DFT results

We ran LDA on zinc blende AlN with Lu on 16.7% of the cation sites (stress-free, one quasi-random Al40Lu8N48 cell) (remark: not checked against measurements) and found that its lattice constant a is 4.456 Å.